[r²SCAN] stannite-type Cu₂HgSnSe₄: single-crystal elastic constant C11 = 77.6 GPa, single-crystal elastic constant C12 = 51.3 GPa, single-crystal elastic constant C13 = 51.5 GPa, single-crystal elastic constant C33 = 76.3 GPa, single-crystal elastic constant C44 = 29.9 GPa, single-crystal elastic constant C66 = 31.4 GPa
[r²SCAN] tetragonal Sc₂PtAu in P4/mmm: free-carrier plasma frequency = 6.46 eV, square root of the mean-square Fermi velocity = 7.03 ×10⁵ m/s, figure of merit ρ0λ = 8.52 ×10⁻¹⁶ Ω m², ħω_p,min = 6.37 eV, plasma frequency along the direction where it is highest = 6.50 eV, ρ × λ (best axis) = 8.37 ×10⁻¹⁶ Ω m²
[r²SCAN+rVV10] monoclinic CH₅O₃P in P2₁/c: average Bader charge of C = -0.79 e, average Bader charge of H = 0.32 e, average Bader charge of P = 3.68 e, average Bader charge of O = -1.49 e
[r²SCAN+rVV10] Au(SeO3)Cl in P-1: electron effective mass parallel to the layers = 0.99 m_e, electron effective mass mn* (density of states) = 1.9 m_e, conduction band effective density of states Nc at 300 K = 6.8e+19 cm⁻³, CB1–CB2 separation = 0.50 eV, effective mass of a hole (m*h) = 4.4 m_e, hole mass mh along the layers = 11 m_e
[r²SCAN+rVV10] monoclinic ZrTiSe₄ in P2/m: mean Zr Bader volume = 13.1 Å^3, mean Ti Bader volume = 9.7 Å^3, mean Se Bader volume = 30.1 Å^3
[r²SCAN] Ba2Au4GaSn3 in P-4m2: barium 5d density of states at the Fermi energy per eV per barium atom = 0.52, gold 5d density of states at the Fermi energy per eV per gold atom = 0.11, gallium 4s density of states at the Fermi energy per eV per gallium atom = 0.12, gallium 4p density of states at the Fermi energy per eV per gallium atom = 0.52, tin 5s density of states at the Fermi energy per eV per tin atom = 0.046, tin 5p density of states at the Fermi energy per eV per tin atom = 0.56
[r²SCAN] cubic Gd₃GaN in Pm3̄m: free-carrier plasma frequency = 2.89 eV, square root of the mean-square Fermi velocity = 4.75 ×10⁵ m/s, figure of merit ρ0λ = 29.3 ×10⁻¹⁶ Ω m², spin polarization of the current = 79 %
[r²SCAN] FePd4Au3 in P4/mmm: Fe local moment = 3.44 μ_B
[r²SCAN+rVV10] cubic Fr₂PoCl₆ in Fm3̄m: formation energy from the elements = -1.7 eV/atom
[HSE] rhombohedral AuCrS₂ in R3̄m: theoretical bandgap = 1.9 eV
[r²SCAN] orthorhombic RhP₂ in Pnnm: visible transmittance T_vis at a film thickness of 10 nm = 30 %, hyperbolic window width = 0.16 eV, average interband dielectric loss factor ε″ over the 800–2500 nm band = 3.0
[r²SCAN] Ca5Ge3H in I4/mcm: worst-axis ρ0λ = 84.5 ×10⁻¹⁶ Ω m², spin polarization of the current = -70 %
[r²SCAN] Pt2GaAl3 in Pmc21: principal component of the electric field gradient at the gallium site = -3.42 ×10²¹ V/m², EFG asymmetry parameter η at the Ga site = 0.55, magnitude of e²qQ/h at the Ga site = 14.1 MHz, position of the highest-frequency peak in the gallium NQR spectrum = 7.43 MHz
[r²SCAN] cubic Ra₂AmIrO₆ in Fm3̄m: solar absorptivity of the opaque material = 55 %, visible transmittance T_vis at a film thickness of 10 nm = 94 %, average interband dielectric loss factor ε″ over the 800–2500 nm band = 18
[r²SCAN+rVV10] NaAlTe2 in I-42d: nearest-neighbour Al–Te distance = 2.61 angstrom, nearest-neighbour Na–Te distance = 3.10 angstrom
[r²SCAN] orthorhombic CePtH in Cmcm: worst-axis ρ0λ = 25.2 ×10⁻¹⁶ Ω m², spin polarization of the current = -28 %